Calculated properties

formula & symmetry & system & functional & remark & result & observed \\
\hline
cubic barium titanate & - & (211) slab, terminated by half a plane of O, with BaTiO beneath, from the bulk band edges & HSE06 hybrid DFT & - & EA 3.6 eV & BaTiO3 (phase not stated): electron affinity 3.82 eV (conduction band minimum relative to vacuum) \\
Cu$_{4}$Ga$_{3}$AlSe$_{8}$ & P1 & (001) slab, Se-terminated, with Ga, Se, Ga, Se, Cu, Se, Cu, Se and Ga beneath, from the bulk band edges & r2SCAN meta-GGA & - & ionisation energy 5.1 eV & - \\
hexagonal La2O3 & P-3m1 & Al on La's site next to N on O's site & r2SCAN meta-GGA & - & metastable (4+/3+) CTL above the VBM 1.53 eV; metastable (3+/2+) CTL above the VBM 0.63 eV; metastable (2+/+) CTL above the VBM 1.53 eV; metastable (+/0) CTL above the VBM 1.57 eV; metastable (0/-) CTL above the VBM 1.48 eV & - \\
arsenic monosulfide & Pbcn & $\mathrm{Se_{S}}$ center, site 8d at 0.12 0.07 0.67, in the growth that favours it most & r2SCAN+rVV10 with HSE06 band edges & - & formation energy at the VBM for charge state 0 -0.01 eV; formation energy at the VBM for charge state -2 2.85 eV & - \\
Re$_{3}$S$_{4}$Br & P2$_{1}$/c & (011) slab, Br-terminated, with S beneath, from the bulk band edges & r2SCAN meta-GGA & - & ionisation energy 6.7 eV & - \\
zincblende zinc telluride & - & migration of the $\mathrm{Cl_{Te}}$–$\mathrm{V_{Te}}$ pair, q=+3 & HSE06 hybrid DFT & The guest and the vacancy have formal charges of one sign, so they may repel, and be kept together only by the definition; The lowest form's or the saddle's largest moves, in the smaller cell and then in HSE06, add up to over 0.8 Å, so HSE06's value is less sure & migration barrier for 3D percolation 1.36 eV; max. E$_{TS}$ over solute jumps 0.44 eV & - \\
Sr$_{5}$CaTe$_{6}$ & C2/m & (10-1) slab, Sr$_{5}$CaTe$_{6}$-terminated, with Sr$_{5}$CaTe$_{6}$ beneath & r2SCAN+rVV10 & - & mean tensile surface stress (τ$_{11}$ + τ$_{22}$)/2 0.6 N/m & - \\
BiCuS$_{2}$ & Pnma & $\mathrm{Ni_{Cu}}$ center, in the growth that favours it most & r2SCAN+rVV10 with HSE06 band edges & - & defect formation energy E^f for a mid-gap Fermi level 0.66 eV & - \\
CsPO$_{2}$S & P-1 & (100) slab, O-terminated, with CsS beneath & r2SCAN+rVV10 & - & γ$_{surf}$ 0.2 J m-2 & - \\
strontium nitride fluoride & Fd-3m & $\mathrm{S_{F}}$ center, in the growth that favours it most & r2SCAN with HSE06 band edges & further charges may be stable & formation energy at the VBM for charge state 0 1.64 eV; formation energy at the VBM for charge state -1 2.42 eV & - \\
Cu2TeS3 & Cc & (110) surface, ending in S over Te and CuS & r2SCAN meta-GGA & - & electron work function 5.1 eV & - \\
SrCuF$_{4}$ & I4/mcm & (001) slab, terminated by half a plane of Cu, with 2 F beneath, from the bulk band edges & HSE06 hybrid DFT & - & EA 3.9 eV & - \\